{"formula": "B8 barium monoxide", "case": "under biaxial strain of -0.5% in the (0001) plane", "xc": "r²SCAN", "theoretical energy band gap [eV]": 2.91, "measured": "unstrained BaO (rocksalt, Fm-3m): band gap = 4.0 eV"}
{"formula": "gallium(III) phosphide", "sg": "R-3m, #166", "xc": "DFT-LDA", "theoretical energy band gap [eV]": 0.68, "measured": "GaP (zinc blende, F-43m): band gap = 2.26 eV (indirect)"}
{"formula": "Co3Au3Sn2 intermetallic", "sg": "R-3m, #166", "xc": "DFT-LDA", "theoretical energy band gap [eV]": 0.00}
{"formula": "Ti3Hf2C2N3", "sg": "Imm2, #44", "case": "under biaxial strain of -1% in the (001) plane", "xc": "GGA-PBE", "theoretical energy band gap [eV]": 0.00}
{"formula": "strontium calcium ruthenium oxide Sr2CaRu3O9", "sg": "P4/mmm, #123", "xc": "r2SCAN+D3(BJ)-ATM", "theoretical energy band gap [eV]": 0.00}
{"formula": "ordered In0.75Al0.25N", "sg": "C2/m, #12", "case": "-1% uniaxial deformation along [001]", "xc": "HSE06@PBE", "theoretical energy band gap [eV]": 1.66}
{"formula": "B1 chromium mononitride", "xc": "HSE03", "remark": "not the ground state", "theoretical energy band gap [eV]": 0.00}
{"formula": "indium aluminum gallium nitride InAl4GaN6", "sg": "P3m1, #156", "xc": "GW (G0W0@PBE)", "theoretical energy band gap [eV]": 2.76}
{"formula": "Zn3SeTe2", "sg": "P3m1, #156", "xc": "HSEsol", "theoretical energy band gap [eV]": 1.45}
{"formula": "cesium hexafluoroniobate", "sg": "R-3, #148", "case": "uniaxial ε_[0001] = -1.5%, ε⊥ = 0", "xc": "GW (G0W0@PBE)", "theoretical energy band gap [eV]": 9.62}
{"formula": "MgCd2ZnTe4", "sg": "I-4", "case": "+1% biaxial strain in the (001) plane, other dimensions held", "xc": "TASK", "theoretical energy band gap [eV]": 2.42}
{"formula": "tetragonal BiOCl", "sg": "P4/nmm", "xc": "DFT-LDA", "theoretical energy band gap [eV]": 2.50, "measured": "band gap = 3.22 eV"}
{"formula": "zinc metasilicate ilmenite", "xc": "HSE06+D4", "theoretical energy band gap [eV]": 5.54}
{"formula": "Zr2TiSiO8", "sg": "I-4m2, #119", "xc": "B3LYP", "theoretical energy band gap [eV]": 5.45}
{"formula": "hafnium tungsten molybdenum nitride HfW2MoN4", "sg": "P-3m1, #164", "case": "under biaxial strain of -1.5% in the (10-10) plane", "xc": "AM05", "theoretical energy band gap [eV]": 0.00}
{"formula": "SnSi3C2Ge2", "sg": "Pm, #6", "xc": "GGA-PBEsol", "theoretical energy band gap [eV]": 0.00}